Calculated properties

Q: What does r2SCAN give for Ag1 As2 Y1 (P4/nmm)?
A: The volume is 21 Å³/atom.

Task: estimate the r2SCAN result for the Mössbauer hyperfine parameters of 193Ir in Ga6 Ir1 Mg2 (P3̄m1).
Answer: isomer shift against Ir metal (Ir) -0.54 mm/s

Task: estimate the r2SCAN result for northupite (Na₃Mg(CO₃)₂Cl).
Answer: electron density of states mass 0.59 m_e, effective density of conduction states at 300 K 1.1e+19 per cm³, distance to the next conduction band 0.84 eV, hole mass 16 m_e, hole density of states mass 24 m_e and effective density of valence states at 300 K 2.9e+21 per cm³

Q: What does r2SCAN give for BiSbTeO6 (P-31c)?
A: The energy above hull is 169 meV/atom, the cohesive energy is 3.88 eV/atom, the density is 7.09 g/cm³ and the formation energy with spin-orbit coupling is -1.122 eV/atom.

Q: What does r2SCAN give for Ag5 Al6 Ga1 (C2/m)?
A: The electrons per atom (filled shells, Al 3p) is 2.3 and the band centre from the Fermi level (filled shells, Al 3p) is -4.17 eV.

Q: What does r2SCAN give for Ba2Pd6GaB (R-3m)?
A: The electrons per atom (filled shells, Ba 5p) is 5.9, the band centre from the Fermi level (filled shells, Ba 5p) is -13.45 eV, the electrons per atom (filled shells, Pd 4d) is 9.4, the band centre from the Fermi level (filled shells, Pd 4d) is -3.03 eV, the electrons per atom (filled shells, Ga 4s) is 1.3 and the band centre from the Fermi level (filled shells, Ga 4s) is -6.75 eV.

Q: What does r2SCAN give for Ni1 Si64 (P4̄3m)?
A: The computed band gap is 0.5 eV.

Q: What does r2SCAN give for BiGa2S4 (P4/nnc)?
A: The electron density of states mass is 7.5 m_e, the effective density of conduction states at 300 K is 5.1e+20 per cm³, the distance to the next conduction band is 0.00 eV, the hole mass is 2.2 m_e, the hole density of states mass is 3.8 m_e and the effective density of valence states at 300 K is 1.9e+20 per cm³.